First-principles data

- β-ZrF4(100), ligand transfer F* + In(CH3)3 → CH3* + InF(CH3)2, which hands CH3 to a top Zr atom (originally bonded to 6 F), 1.54 nm² cell: transition-state theory on HSE06-D3(BJ)//r²SCAN+rVV10 (remark: r2SCAN+rVV10 missed its lab check on barriers; a lower path may exist; the products lie above the transition state) base-10 logarithm of the forward rate per unoccupied site in s⁻¹, from the gas at 1 Torr, 250 °C 4.2, base-10 logarithm of the forward rate per unoccupied site in s⁻¹, from the gas at 1 Torr, 350 °C 3.3, log10 of the rate constant (s⁻¹) from the adsorbed state at 150 °C 7.2, log10 of the rate constant (s⁻¹) from the adsorbed state at 250 °C 8.1, log10 of the rate constant (s⁻¹) from the adsorbed state at 350 °C 8.7